Calculated properties

Calculations on an O atom (bonded to 2 Ga and 1 Zn at 1.81 to 1.95 Å) in reduced-density amorphous InGaZnO₄ (ρ = 5.24 g cm⁻³) (pristine, quenched model 1) with LAK on r2SCAN geometries (remark: such values missed their lab check; a learned potential made the glass) yield a ¹⁷O quadrupolar coupling constant C_Q of 4.79 MHz.